Within HISS, N on O's site with added H near the interface of amorphous SiO2 on amorphous InGaZnO4 (model 2) (6.4 angstroms inside the InGaZnO4 (amorphous) from interface 1) (remark: one site in one model; a metastable level in HSE06; the glass itself may hold the carrier; the same calculation in HSE06 missed its lab check) is found to have a (+2/+1) charge transition level above the a-InGaZnO4 VBM of 0.91 eV. interstitial O near the interface of amorphous HfO2 on amorphous InGaZnO4 (1.1 Å into the amorphous HfO2 from interface 2, bonded to 1 Hf + 1 O + 1 Zn at charge +2, bonded to 3 Hf at charge -2) was studied in DFT-HSE06 (remark: one site in one model; its depth differs with its charge; this method missed its lab check), where its (+2/0) charge transition level above the a-InGaZnO4 VBM equals 1.18 eV, its depth of the (+2/0) defect level below the conduction band edge of amorphous InGaZnO4 equals 1.44 eV, its (+2/0) charge transition level above the a-HfO2 VBM equals 0.68 eV and its depth of the (+2/0) defect level below the conduction band edge of amorphous HfO2 equals 4.87 eV. Within TASK, O-site N near the a-Al2O3/a-InGaZnO4 interface (interface 2, depth 6.6 Å into a-InGaZnO4, CN(Ga) = 2, CN(In) = 1, CN(Zn) = 1) (remark: one site in one model; a metastable level in HSE06; includes a wider rearrangement of the stack; not converged with the cell's size; an unsure charge correction; its depth differs with its charge; the same calculation in HSE06 missed its lab check) is found to have a (+3/+2) charge transition level above the a-InGaZnO4 VBM of 1.42 eV and a (+2/+1) charge transition level above the a-InGaZnO4 VBM of 1.38 eV.